CH3CO(ads) → CH3(ads) + CO(ads) on Ir(100) | r²SCAN+rVV10//rev-vdW-DF2 (remark: not checked against measurements) | reaction energy (each species adsorbed separately): -0.51 eV
In-Zn-O in the amorphous phase (In:Zn at. ratio 2:1), In atom (bonded to 6 O; 3.57 Å from the defect) at interstitial H (charge +1; as a hydroxyl; nearest metals In at 2.6 Å, In at 2.7 Å, In at 2.7 Å, Zn at 2.8 Å and In at 2.9 Å) | HSE06 on r²SCAN geometries (remark: such values missed their lab check, which had only other elements; a learned potential made the glass; includes a lasting rearrangement of the glass) | quadrupole coupling C_Q of ¹¹⁵In: -153 MHz
tetragonal TiSrO3, substitutional Hg on the Ti site, charge -1, spin 1/2, about C1 symmetry, nucleus: O with 1 Ti at 1.87 Å, 1 Hg at 2.12 Å and 3 Sr at 2.54 to 3.04 Å, 2.12 Å from the atom with the most spin, mean of 2 alike | HSE06 hybrid DFT (remark: this charge is never the stable one; some of the distortion may be the host's own) | net p spin on the atom (in its PAW sphere): 0.130 electrons
reaction of the HF2⁻ anion with SiH(GeH3)2–OH (model compound for SiGe) that cleaves the Si–O linkage in water, 3 further explicit waters, etchant at 1 mol/L, associative path | ωB97M-V/SMD//B3LYP-D4 (remark: this method missed its lab check; the change with temperature is unreliable) | Gibbs energy barrier at 80 °C (largest rise from the reactants or any minimum reached first): 63.2 kJ/mol | log10 of the Eyring rate per bond in s⁻¹ (80 °C, 1 mol/L of etchant): 3.5
zinc-blende BP, Cl interstitial, charge +1, no free-carrier scattering, 1e20 defects/cm³ | PBEsol (partly with r²SCAN force constants) + T-matrix and Boltzmann transport (remark: the same calculation in r2SCAN missed its lab check on dopants that give free carriers; from a small supercell, whose images affect the defect strongly) | lattice thermal conductivity at 300 K (free paths limited by boundaries to 20 nm): 26.3 W/(m K) | lattice thermal conductivity at 300 K (free paths limited by boundaries to 100 nm): 58.8 W/(m K) | lattice thermal conductivity at 300 K (free paths limited by boundaries to 1000 nm): 107 W/(m K)
dissociation of adsorbed Si3H8 into adsorbed SiH3SiHSiH3 and adsorbed H on Ni-terminated δ-Ni2Si(100), axes ordered b < a < c, at a CO precoverage of 5.7 nm⁻², 1.05 nm² cell | RPBE//rev-vdW-DF2 (remark: not checked against measurements; the layer rearranges into a higher form than its reference, and a lower one may exist; it may split as it lands; an adsorbate has partly split) | reaction energy (each species adsorbed separately): 0.08 eV
Ru-site B in amorphous Ru80P20, mean over sites | PBEsol on r²SCAN geometries (remark: not checked against measurements; a learned potential made the glass) | substitution energy (against bulk B and bulk Ru): 0.23 eV
α-Al2O3 [R-3c], substitutional C on the Al site, charge -1, no free-carrier scattering, 1e20 defects/cm³, averaged over directions | HSE06 (partly with r²SCAN force constants) + T-matrix and Boltzmann transport (remark: the same calculation in r2SCAN missed its lab check on dopants that give free carriers; the defect's scattering is probably a little low) | reduction of the lattice thermal conductivity at 300 K: 24 % | added thermal resistivity at 300 K: 8.6 m K/kW
Mo(100) surface carrying 5.1 adsorbed hydrogen atoms per nm², with no termination before adsorption, 0.79 nm² cell | r²SCAN+rVV10 (remark: a rebuilt layer, which a real surface needn't reach; r2SCAN+rVV10's magnetism here may be an artefact) | mean Bader charge (added H bonded to 2 Mo): -0.48 e | mean H-Mo bond length (added H bonded to 2 Mo): 1.903 Å
zircon (ZrSiO4), H-H pair (H_i–H_i), charge 0, C2 symmetry, local vibrational mode: the 2nd highest of 2, mainly a rattling of the whole H2 molecule | r2SCAN meta-GGA | share of the mode's kinetic energy (on one of the defect's two H): 0.47 | share of the mode's kinetic energy (on the other of the defect's two H): 0.46 | angle of the motion from the c axis (for one of the defect's two H): 84 degrees
initially clean, unterminated 4H-SiC(11-20) after adsorbing 3.7 nm⁻² of F, 1.07 nm² cell | r²SCAN+rVV10 (remark: this method missed its lab check on level shifts) | highest occupied level of the slab's upper half (relative to vacuum): -6.52 eV | lowest unoccupied level of the slab's upper half (relative to vacuum): -5.43 eV
reaction Ni(acac)2* → Ni(acac)* + acac* on Ni/Si-terminated NiSi(111) precovered with 2.6 H per nm², 1.54 nm² cell, acac: acetylacetonate | optB88-vdW//rev-vdW-DF2 (remark: the same calculation in rev-vdW-DF2 missed its lab check on clean surfaces' barriers; the layer rearranges into a higher form than its reference, and a lower one may exist; the path may rise further; only an estimate, as no saddle converged; DFT didn't follow the whole path) | activation barrier from the adsorbed reactant: 0.69 eV | energy of the transition state relative to the gas-phase reactant: -1.91 eV
(2×1)-reconstructed Si0.5Ge0.5(100) surface with each dimer atom terminated by one hydrogen atom, etch step (*GeH)(*Si)2Si(OH) + H2O(g) + H2O(g) → (*GeH)(*Si)Si(OH)2 + *SiH + H2O(g) (H2O breaking the Si-Si back bond, with a second H2O as the proton's relay), at the Si that starts bonded to O at 1.66, Si at 2.35, Si at 2.36 and Ge at 2.47 Å, whose 2.36 Å bond breaks, 1.22 nm² cell | rev-vdW-DF2//r²SCAN+rVV10 (remark: r2SCAN+rVV10 missed its lab check on barriers; one random arrangement of the alloy) | activation barrier (from the adsorbed state): 1.50 eV | transition-state energy (relative to the separated reactants): 0.60 eV | reverse barrier (from the adsorbed products): 1.36 eV
non-crystalline HfO2 carrying 6.7 OH per nm² of surface, Si atom (in I3Si; bonded to 3 I, and to O of the surface) of reacted SiI4 (split into I3Si (on O) and I (on Hf)), coverage 0.84 per nm² | r²SCAN ΔSCF on r²SCAN+rVV10 geometries (remark: not checked against measurements; one small patch, and a learned potential made the glass; other products may be lower) | core-level Si 2p3/2 binding-energy shift (relative to Si bonded to 4 I in gaseous SiI4): -1.93 eV | initial-state part of the Si 2p3/2 shift (relative to Si bonded to 4 I in gaseous SiI4): -1.13 eV | final-state (screening) part of the Si 2p3/2 shift (relative to Si bonded to 4 I in gaseous SiI4): -0.80 eV
sinoite (Si2ON2), substitutional Ge on the Si site | DD-RSH-CAM (remark: a charge may not be stable; the carriers may be the host's own; the host's gap may be too wide) | transition level below conduction band (-2/-4): 0.14 eV
oxygen interstitial in the subsurface region of Ru(10-11), the most weakly bound atom of an adsorbed layer of 4.5 O atoms/nm² (3 per cell), with the others left on the surface, most stable site up to 2.15 Å deep | rev-vdW-DF2 (remark: this method missed its lab check on pure metals) | energy relative to O on the surface: 2.70 eV